## Zr₈SnSi₇ in P1̄, #2
DFT (r2SCAN) results
degree of cancellation of the positive thermal expansivity contribution by negative-γ phonon modes at T = 300 K (r2SCAN meta-GGA): 0.00 %
αV/3 at 300 K (r2SCAN, full QHA): 8.1 10⁻⁶/K

## LiInMo₂O₈ (lithium indium double molybdate) in C2/c, #15
DFT (r2SCAN) results
LTC in the direction of easiest heat flow at 300 K from the phonon Boltzmann equation at the r2SCAN level: 4.50 W/m·K

## Na₅AsSe₄Br₂ in Amm2, #38
r²SCAN+rVV10 results
net magnetization: 0.0 μ_B/atom

## LiLuTeS in P3m1, #156, temperature: 300
hybrid DFT (HSE06) results
maximum directional lattice thermal conductivity κ_lat at T = 300 K (BTE with HSE06 force constants): 10.96 W/m·K
average lattice thermal conductivity without isotope scattering at 300 K from the Boltzmann transport equation using HSE06: 8.62 W/m·K
4ph share of the total scattering rate of heat-carrying phonons at 300 K (HSE06 phonon BTE): 14.7 %
phonon mean free path at 50% cumulative lattice thermal conductivity at 300 K (BTE, HSE06): 57.0 nm
BTE-calculated a-axis lattice thermal conductivity κL at T = 300 K at the HSE06 level: 10.96 W/m·K
HSE06 phonon thermal conductivity in the b direction at 300 K from Boltzmann transport theory: 10.96 W/m·K

## Y₃As₂Se in Immm, #71
DFT (r2SCAN) results
r2SCAN λ⟨ω²⟩ with spin-orbit correction where applied: 87 meV²
ω_log (r2SCAN, with any SOC correction): 18.6 meV

## Tl2Ru2O7 in Fd-3m, gap: own, wavelength: 365, period: 100, width: 30, height: 150
r²SCAN with the gap of VASP's r²SCAN, with independent particles results
index of refraction of the film at 365 nm: 2.45
film extinction coefficient at 365 nm: 1.79

## PbLa₂S₄ in I4̄2d, #122
phonons at Γ and the response to a field (r²SCAN) results
total (electronic + ionic) dielectric constant passed to AMSET: 53.5
effective polar-optical-phonon (POP) energy: 27 meV

## TlAgCdTe₃ in Cm, #8
Boltzmann equation in r²SCAN results
relative coherence contribution to the lattice thermal conductivity at 300 K (BTE, r2SCAN): 4.00 %
average phonon broadening relative to mode frequency at 300 K from the BTE with the r2SCAN functional: 4.30 %